Computed values

When the aluminum–arsenic complex (Al_Si–As_Si) in α-quartz SiO2 (space group P3221) (charge -1, spin 1/2, about C1 symmetry, nucleus: As with 4 O at 1.69 to 1.85 Å, part of the defect and with the most spin) is calculated with PBEsol on HSE06 geometries (remark: this charge is never the stable one; the isotropic part lacks core polarization; in a test radical the isotropic part was over 25% off the all-electron value), the Fermi contact hyperfine constant of ⁷⁵As is 3824 MHz and the axial component T of the As-75 hyperfine tensor (A∥ = a_iso + 2T) is 75.2 MHz.

When the aqueous conversion of [HfCl3(H2O)5]⁺ (dodecahedral, singlet) to [HfCl3(H2O)3]⁺ (octahedral, singlet) (water gained or lost referenced to the liquid) is calculated with LC-ωPBE-D3(BJ)/SMD//B3LYP-D4 with no outer waters (remark: not checked against measurements), the standard free energy change ΔG° at 25 °C is -17.3 kJ mol⁻¹.

When gaseous HfMe2 (name: dimethylhafnium) is calculated with ωB97M-V//ωB97X-D3(BJ) (remark: the spin-orbit correction may lower a closed shell slightly too much), the multiplicity of the most stable spin state is 1.

We ran HSE06 on r²SCAN geometries on an In atom (bonded to 6 O; 3.74 Å from the defect) at interstitial H (charge -1; as H on metal; nearest metals In at 1.9 Å, In at 2.3 Å, In at 2.9 Å, Ga at 3.1 Å and Ga at 3.4 Å) in amorphous mixed oxide of indium, gallium and zinc in the atomic proportions 10:1:1 (remark: such values missed their lab check, which had only other elements; a learned potential made the glass; usually not the lowest form at this charge) and found that its indium-115 quadrupolar coupling C_Q is 209 MHz.

When V on Zn's site in wurtzite ZnO (space group P63mc) (charge +3, no free-carrier scattering, 1e20 defects/cm³, averaged over directions) is calculated with PBEsol (partly with r²SCAN force constants) + T-matrix and Boltzmann transport (remark: the same calculation in r2SCAN missed its lab check on dopants that give free carriers; the defect's scattering is probably a little low), the LTC at 300 K with the defect modelled solely by changes in interatomic force constants is 25.4 W/m·K.

When the nitrogen–vacancy complex (N_O–Va_La) in hexagonal La2O3 (space group P-3m1) (ground-state structure at each charge state q) is calculated with r²SCAN (remark: the supercell may bias an open shell's anisotropy; not checked against measurements), the dΔE_f/dε for (001) in-plane biaxial strain (positive in tension), q = +1, ε_F = 0 at the VBM is 113 meV/%, the strain derivative of the defect formation energy for uniaxial stress along [100] (tensile strain positive), charge state +1, E_F at the VBM, minimum over defect orientations is 11 meV/% and the max. dE_f/dε over orientations (uniaxial stress ∥ [100], tensile ε > 0, q = +1, E_F = E_VBM) is 27 meV/%.

We ran r²SCAN+rVV10//rev-vdW-DF2 on the reaction Mo(N(CH3)2)* → Mo* + N(CH3)2* on Si-terminated tetragonal MoSi2(112) (remark: this method puts whole depositions too far uphill) and found that its energy of reaction with all species adsorbed separately is 0.36 eV.

When the aqueous conversion of [Zr(NO2)(OH)3(H2O)2] (distorted octahedral, singlet, ligand bound by 1 O) to [Zr(NO2)(OH)3(H2O)] (octahedral, singlet, ligand bound by 2 O) (balanced by liquid water; ligand, in any protonation state: nitrite) is calculated with r²SCAN-D4/SMD//B3LYP-D4 with no outer waters (remark: not checked against measurements), the standard free energy change ΔG° at 25 °C is 1.9 kJ mol⁻¹.

We ran B2GP-PLYP-D3(BJ)//ωB97X-D3(BJ) on the gas-phase ion-pair formation e⁻ + AlCl(OiPr) → AlCl⁻ + OiPr⁺ (rearranged) + e⁻ (remark: not checked against measurements) and found that its thermochemical threshold at 0 K is 8.46 eV.

We ran r²SCAN on r²SCAN+rVV10 geometries on a free-standing (101) film of 8 cation layers cut from polar orthorhombic (Pca21) HfO2 (polar axis c, with 1 HCl taken up on each face per 36 Å² cell) (remark: not checked against measurements; it may have no barrier to the lower form; sensitive to the arrangement of H; only metastable) and found that its E_vac at the face with positive polarisation charge referenced to E_vac at the face with negative polarisation charge is -2.31 eV.

When a single O adatom on bare tetragonal W2N(001), of the β-Mo2N type is calculated with r²SCAN+rVV10 (remark: this method missed its lab check on barriers; the slab's magnetism may be an artefact; the surface is metastable, as it has a lower form), the activation energy for adatom hopping along the easiest direction is 0.605 eV and the ΔE_hop, second easiest direction is 0.719 eV.

When the reaction Si2H6* + Cl* → SiH3SiH2* + HCl* on Ni-terminated δ-Ni2Si(100) (axes b < a < c) is calculated with rev-vdW-DF2, the d_TS(Si-H), breaking bond is 2.48 Å, the forming H-Cl bond distance at the TS is 1.52 Å, the ν_imag of the transition state (magnitude, slab frozen) is 539 1/cm, the net charge on the adsorbate at the saddle point (Bader partitioning) is -0.07 e and the zero-point energy correction to the forward activation energy is -0.09 eV.